Simulation summary

Task: estimate the transition-state theory on rev-vdW-DF2//r2SCAN+rVV10 (no better than guessing on published processes) result for the initial uptake of bis(tert-butylimido)bis(dimethylamido)molybdenum after the inhibitor pyridine (100 Pa; a layer with a one-molecule gap in each cell wherever it stays) on pair of bare Mo(110) and, as its reference, amorphous SiO2 with 4.1 OH/nm² (precursor gas at 10 Pa) (remark: this method missed its lab check on sticking probabilities; first steps on ideal surfaces, not a film's selectivity; one patch of a glass that a learned potential made; the limits are for a further step that takes 1 s or no time; the slab has a lower form; this approach missed its lab check on selectivity; uptake on Mo(110) is rough; uptake on SiO2 may be too high).
Answer: lower limit of log10 of the uptake rate on Mo(110) over that on SiO2 (150 °C) -29.5, lower limit of log10 of the uptake rate on Mo(110) over that on SiO2 (250 °C) -25.9, lower limit of log10 of the uptake rate on Mo(110) over that on SiO2 (350 °C) -24.0, upper limit of log10 of the uptake rate on Mo(110) over that on SiO2 (150 °C) -25.5, upper limit of log10 of the uptake rate on Mo(110) over that on SiO2 (250 °C) -22.6 and upper limit of log10 of the uptake rate on Mo(110) over that on SiO2 (350 °C) -20.5